- ILaTl (R-3m): Boltzmann equation in r²SCAN+rVV10 off-diagonal share of the lattice thermal conductivity at room temperature from r2SCAN Boltzmann transport 3.37 %, ratio of maximum to minimum directional lattice thermal conductivity at room temperature from the Boltzmann transport equation with the r2SCAN functional 4.98, lattice thermal conductivity along the least conductive direction at room temperature (dispersion-corrected r2SCAN) 0.639 W/m·K, mode-averaged phonon linewidth normalized by frequency at room temperature in r2SCAN with van der Waals corrections 1.1 %, lattice thermal conductivity (κxx + κyy + κzz)/3 at room temperature (r2SCAN, BTE) 2.34 W/m·K
- ZnAlAsS (R3m): Boltzmann equation in r²SCAN+rVV10 off-diagonal share of the lattice thermal conductivity at room temperature from r2SCAN Boltzmann transport 0.47 %, ratio of maximum to minimum directional lattice thermal conductivity at room temperature from the Boltzmann transport equation with the r2SCAN functional 1.07, 300 K lattice thermal conductivity (LTC) in the lowest-κ direction from r2SCAN Boltzmann transport calculations 18.41 W/m·K, average relative linewidth ⟨Γ/ω⟩ at room temperature from the r2SCAN phonon Boltzmann equation 0.98 %, isotropically averaged lattice contribution to the thermal conductivity at room temperature (vdW-corrected r2SCAN) 19.25 W/m·K
- LiOTlY2 (P4/mmm): Boltzmann equation in r²SCAN off-diagonal share of the lattice thermal conductivity at room temperature from r2SCAN Boltzmann transport 2.06 %, mean fractional phonon linewidth ⟨Γ/ω⟩ at room temperature from r²SCAN 2.4 %
- Bi3InSe6 (R3m): Boltzmann equation in r²SCAN+rVV10 off-diagonal share of the lattice thermal conductivity at room temperature from r2SCAN Boltzmann transport 17.11 %, average relative linewidth ⟨Γ/ω⟩ at room temperature from the r2SCAN phonon Boltzmann equation 5.31 %, lattice thermal conductivity (κxx + κyy + κzz)/3 at room temperature (r2SCAN, BTE) 1.00 W/m·K